Computed values

Compound; Case; Method; Remark; Result
Ta(110) coating on ZrO2-terminated BaZrO3(001) (cubic perovskite structure); -; r2SCAN+rVV10 with HSE06 band edges; -; Schottky barrier to the conduction band 0.83 eV
F on an interstitial site at the C54-TiSi2(111)/Si(001) interface; 1.12×10¹⁴ cm⁻²; DFT (r2SCAN); "another sort of site lies lower; an idealized interface; this method failed its lab check"; "Φ_Bn 0.37 eV; SBH for holes 0.41 eV"
VNi2 on CdSe(10-10); -; r2SCAN with HSE06 band edges; this method failed its lab check; "Schottky barrier to the conduction band -0.29 eV; Schottky barrier to the valence band 1.71 eV"
Ca2Ge(011) (Pnma) grown on LaAlO3(11-20) (R-3c); -; r2SCAN+rVV10 with HSE06 band edges; -; "valence band offset ΔE_v (positive if lower in LaAlO3) 4.43 eV; conduction band offset ΔE_c (positive if lower in LaAlO3) -0.12 eV"